{"formula": "hydroxylated monoclinic HfO2(-111), with 2.3 terminal OH and 2.3 bridging OH per nm²", "case": "band of the Hf-O stretch of OH bonded to two Hf (mixed with the bend of OH bonded to two Hf; the higher in wavenumber of 2 such; one mode per cell) at the reacting site before the step O-HfCl3* + H2O → O-HfCl2(OH)* + HCl (earlier: HfCl4 binds at O-H and loses Cl as HCl), 1.3 nm² cell", "xc": "DFT (PBEsol)", "remark": "not checked against measurements; less sure, as it couples to atoms that were held; rough, from few k-points", "IIR per cell (in-plane, x + y) [km/mol]": 82}
{"formula": "Ni on the Al site at the CSL interface between Al-terminated θ-CuAl₂(001) and O-terminated α-quartz SiO₂(0001)", "case": "substituting on the most compressed Al site, one solute atom per 1.08 nm², matched at 3:5 surface cells, rotated by 15°, SiO2 strained by 3.5% and -0.4%", "xc": "DFT (r2SCAN)", "remark": "not checked against measurements; an idealized interface, with no sites tried inside the SiO2; the partner has distorted; may depend strongly on the coverage", "solute binding energy relative to a substitutional site in bulk CuAl₂, negative if bound [eV]": -0.77}